DFT results

Compound & Space group & Method & Cell volume per atom [Å³/atom] \\
\hline
CdCl2-type cadmium(II) bromide & R-3m, No. 166 & r2SCAN+rVV10 & 29 \\
half-Heusler YbPtBi & - & r2SCAN+rVV10 & 25 \\
PtPb2 & I4/mcm, No. 140 & r2SCAN & 24 \\
NpWO6 & P-1 & r2SCAN & 15 \\